First-principles data

* LuIrAl (Pnma): r2SCAN flat-surface absorptance averaged over the solar spectrum 42 %, localized surface plasmon resonance quality factor −ε$_1$/ε$_2$ at 633 nm 0.11, R(633 nm) 55 %, T$_{vis}$ (daylight, 10 nm thick film) 29 %
* Sc$_3$Hf$_2$Se$_6$ (C2/m): r2SCAN+rVV10 enthalpy of formation -1.7 eV/atom